Calculated properties

With r2SCAN + SOC, we obtain for Zn2OSe [No. 122] a r2SCAN band gap with spin-orbit coupling of 1.13 eV. With r2SCAN + SOC, we obtain for SrSnO3 [Imma] a r2SCAN band gap with spin-orbit coupling of 2.56 eV. Experimentally, SrSnO3 (Pnma) has an optical gap of 3.88 eV (298 K, direct allowed, undoped sample, UV-visible absorption). Calculations on CsAlH2 [Cmcm] with r2SCAN + SOC yield a r2SCAN band gap with spin-orbit coupling of 1.04 eV. With r2SCAN + SOC, we obtain for Co2NbScSb2 [No. 31] a r2SCAN band gap with spin-orbit coupling of 0.93 eV.